DFT (r2SCAN) gives a Sr4La5In5Ta2O24(010) slab (P-1) a surface energy of 1.13 J m-2.
DFT (r2SCAN) predicts that ScTa3N4 (P-3m1) has an incompressibility of 321 GPa.